Computed values

Q: What does DFT-r2SCAN give for BaRhIrGe2 in I-4m2?
A: The Drude plasma energy ħΩ_p is 3.04 eV, the RMS Fermi velocity is 5.98 ×10⁵ m/s, the ρ·λ is 32.9 ×10⁻¹⁶ Ω m², the ω<sub>p</sub>,min is 2.59 eV, the largest principal value of ω<sub>p</sub> is 3.79 eV and the ρλ product along the best axis is 24.2 ×10⁻¹⁶ Ω m².

Task: estimate the r2SCAN+U result for orthorhombic GdVO<sub>3</sub>.
Answer: onset of opposite-spin states below the top of the valence band 2.44 eV and energy of the other spin channel's band edge above the conduction band minimum 0.97 eV

Task: estimate the r2SCAN+rVV10 result for SrLa2Te4 in Cmcm.
Answer: stiffness coefficient c<sub>11</sub> 73.8 GPa, stiffness coefficient c<sub>12</sub> 29.7 GPa, stiffness coefficient c<sub>13</sub> 24.8 GPa, stiffness coefficient c<sub>22</sub> 56.8 GPa, stiffness coefficient c<sub>23</sub> 33.4 GPa and stiffness coefficient c<sub>33</sub> 59.2 GPa

Task: estimate the r2SCAN+U+rVV10 result for Cs<sub>3</sub>NaV<sub>2</sub>Br<sub>9</sub> in C2/m, #12.
Answer: net magnetic moment μ 0.0 μ_B/atom

Q: What does DFT-r2SCAN give for Ba<sub>4</sub>RhO<sub>6</sub> in I4/mmm, #139?
A: The Rh–O nearest-neighbor distance is 1.99 Å and the Ba–O nearest-neighbor distance is 2.66 Å.

Q: What does r2SCAN+rVV10 give for needle-like SrHfSe<sub>3</sub>?
A: The CBM effective mass is 0.51 m₀.

Q: What does DFT-r2SCAN give for YCuMg<sub>14</sub>O<sub>16</sub> in P4/mmm, #123?
A: The c-axis hole effective mass is 1.3 m₀.

Task: estimate the r2SCAN+rVV10 result for TlPbNpCl<sub>6</sub> in P-31c, #163.
Answer: magnetisation μ<sub>0M</sub> 0.15 T

Task: estimate the DFT-r2SCAN result for Mg<sub>3</sub>Rh<sub>2</sub>Pt in P-3m1, #164.
Answer: average volume of magnesium atoms by Bader partitioning 5.1 Å3, average volume of rhodium atoms by Bader partitioning 23.7 Å3 and average volume of platinum atoms by Bader partitioning 26.9 Å3

Task: estimate the r2SCAN+rVV10 result for K<sub>3</sub>SbS<sub>3</sub> in P2<sub>1</sub>3, #198.
Answer: size of the S NMR quadrupolar coupling C<sub>Q</sub> 24.1 MHz and highest ν<sub>NQR</sub>(S) 12.1 MHz

Task: estimate the DFT-r2SCAN result for Ni<sub>12</sub>ZnAs<sub>3</sub> in P4/mmm, #123.
Answer: cell volume per atom 11 A^3/atom

Task: estimate the DFT-r2SCAN result for SrMgIrO<sub>6</sub> in P312, #149.
Answer: mean Bader charge on strontium atoms 1.70 e, mean Bader charge on magnesium atoms 1.76 e, mean Bader charge on iridium atoms 2.60 e and mean Bader charge on oxygen atoms -1.01 e

Q: What does r2SCAN+U give for AlVMoO6 in P42nm?
A: The mean Bader charge on aluminum atoms is 2.60 e, the mean Bader charge on vanadium atoms is 2.26 e, the mean Bader charge on molybdenum atoms is 2.72 e and the mean Bader charge on oxygen atoms is -1.26 e.

Task: estimate the r2SCAN+rVV10 result for BaThBr<sub>6</sub> in Pmma, #51.
Answer: E<sub>f</sub> -2.1 eV/atom

Task: estimate the r2SCAN+rVV10 result for Rb<sub>3</sub>ScNp<sub>2</sub>S<sub>6</sub> in C2/m, #12.
Answer: hole effective mass along the b axis 0.85 m₀, a-axis hole effective mass 0.85 m₀ and effective mass of holes along c* 19 m₀

Q: What does DFT-r2SCAN give for MgPdPtAu in Pmmm, #47?
A: The stiffness coefficient c<sub>44</sub> is 77.3 GPa, the stiffness coefficient c<sub>55</sub> is 80.9 GPa and the stiffness coefficient c<sub>66</sub> is 85.7 GPa.

Q: What does DFT-HSE06 give for Na2NiCrF7 in Imma?
A: The computed E<sub>gap</sub> is 5.4 eV.

Task: estimate the DFT-r2SCAN result for ZrTi<sub>2</sub>Te in Cmcm, #63 (remark: metallic, and in good metals electrons carry most of the heat).
Answer: B/G 3.67, v<sub>l</sub> 4.88 km s⁻¹, speed of sound (transverse waves) 2.18 km s⁻¹, average speed of sound 2.46 km s⁻¹, Debye temp. 271 K and amorphous limit of the lattice thermal conductivity 0.70 W/m-K

Task: estimate the DFT-r2SCAN result for Ag<sub>3</sub>F<sub>4</sub> in I-42d, #122.
Answer: mean Bader charge on silver atoms 0.94 e and mean Bader charge on fluorine atoms -0.70 e

Task: estimate the r2SCAN+rVV10 result for LiNpI<sub>6</sub> in P-31m, #162.
Answer: density-of-states mass of conduction electrons 2.2 m₀, conduction-band effective DOS at 300 K 8.1e+19 cm⁻³, spacing of the two lowest conduction bands in the spin channel of the CBM 0.06 eV, m<sub>h</sub> 2.8 m₀, effective hole mass for density of states calculations 3.6 m₀ and effective valence band density of states (300 K) 1.7e+20 cm⁻³

Task: estimate the r2SCAN+rVV10 shifted to the HSE06 gap result for LaHICl in P63mc.
Answer: refractive index n (λ → ∞) 2.09, optical dielectric constant 4.35, RI at 589 nm 2.15, birefringence in the long-wavelength limit 0.070, birefringence Δn at 589 nm 0.082 and Abbe number V<sub>d</sub> 22

Task: estimate the r2SCAN+rVV10 result for Rb<sub>2</sub>NaBiCl<sub>6</sub> in P2<sub>1</sub>/c, #14.
Answer: average volume of rubidium atoms by Bader partitioning 28.4 Å3, average volume of sodium atoms by Bader partitioning 8.9 Å3, average volume of bismuth atoms by Bader partitioning 19.8 Å3 and average volume of chlorine atoms by Bader partitioning 35.0 Å3

Q: What does DFT-r2SCAN give for Na<sub>5</sub>Zr<sub>2</sub>F<sub>13</sub> in C2/m, #12?
A: The r2SCAN E<sub>g</sub> w/o SOC is 7.04 eV.

Task: estimate the r2SCAN+rVV10 result for KPdPS4 in I4/mcm.
Answer: E<sub>f</sub> -0.7 eV/atom

Q: What does DFT-r2SCAN give for KPrCr<sub>2</sub>O<sub>8</sub> in P-3m1, #164?
A: The mean Bader charge on potassium atoms is 0.90 e, the mean Bader charge on praseodymium atoms is 2.35 e, the mean Bader charge on chromium atoms is 2.21 e and the mean Bader charge on oxygen atoms is -0.96 e.

Q: What does DFT-r2SCAN give for SbAsO4 in P21/c?
A: The CBM effective mass is 0.80 m₀.

Q: What does r2SCAN+rVV10 shifted to the HSE06 gap give for Ag<sub>3</sub>TcBr<sub>7</sub> in Cm, #8?
A: The refractive index at 33° from [001] at a wavelength of 589 nm is 2.78, the index of refraction at 46° to the a-axis for a wavelength of 589 nm is 3.05 and the refractive index n<sub>b</sub> at 589 nm is 3.28.

Q: What does DFT-HSE06 give for Tl3Sc3USe8 in R-3m?
A: The computed E<sub>gap</sub> is 1.4 eV.

Q: What does DFT-r2SCAN give for Mg<sub>2</sub>MnNpO<sub>8</sub> in Cmmm, #65?
A: The cell volume per atom is 11 A^3/atom.

Task: estimate the DFT-r2SCAN result for TaFeNiIr in Pmmm, #47.
Answer: volume dependence of the magnetic moment, ∂ln m/∂ln V 1.62 and bulk modulus B 245 GPa

Q: What does r2SCAN+rVV10 give for Cs<sub>2</sub>HgF in C2/m, #12?
A: The ħω_p (intraband, unscreened) is 2.35 eV, the minimum unscreened plasma energy over polarizations is 0.44 eV, the first (lowest) plasmon energy is 2.20 eV, the width of the transparent region above the plasmon frequency is 0.39 eV, the solar absorptance at zero transmittance is 69 % and the visible light transmittance of a 10 nm film is 83 %.

Q: What does DFT-r2SCAN give for BaCoOS in Cmcm, #63?
A: The EFG tensor eigenvalue V<sub>zz</sub> for Ba is -6.04 ×10²¹ V/m², the barium electric field gradient (EFG) asymmetry parameter is 0.22, the size of the Ba NMR quadrupolar coupling C<sub>Q</sub> is 34.5 MHz, the highest ν<sub>NQR</sub>(Ba) is 17.4 MHz, the EFG tensor eigenvalue V<sub>zz</sub> for Co is -2.77 ×10²¹ V/m² and the cobalt electric field gradient (EFG) asymmetry parameter is 0.10.